First-principles data

According to transition-state theory on optB88-vdW//r2SCAN+rVV10, the reaction [C2H3O2]* + Ru(cymene)(chd) → [C2H3O2]Ru(cymene)* + chd (Ru(cymene)(chd) = (1,3-cyclohexadiene)(p-cymene)ruthenium) at a full inhibitor layer of acetic acid (bound by AcOH + OH* → C2H3O2* + H2O; 3.4 per nm²) on amorphous SiO2 with 4.1 OH per nm² (1.45 nm² cell, gas at 10 Pa) (remark: not checked against measurements; from a constrained structure, not a true saddle; one patch of a glass that a learned potential made; the products lie above the transition state; the slab has a lower form; with estimated vibrations) has an E_a(from adsorbed state, 250 °C) in the Arrhenius rate law of 2.76 eV, a log10 of the rate constant from the adsorbed state in s⁻¹ at 250 °C of -14.4 and a decadic logarithm of the reaction probability per incident molecule at 250 °C of -26.1.